Computed values

DFT (PBEsol) gives Zn and Zr co-doped wurtzite GaN (25% and 25% of cation sites, respectively) (relaxed lattice parameters and positions (zero stress), one Ga24Zn12Zr12N48 SQS, no configurational averaging) (remark: the same calculation in r2SCAN+rVV10 missed its lab check) an ordinary component of the high-frequency dielectric tensor, E ⊥ c of 7.04 and a high-frequency relative permittivity ε∞ along c of 7.22.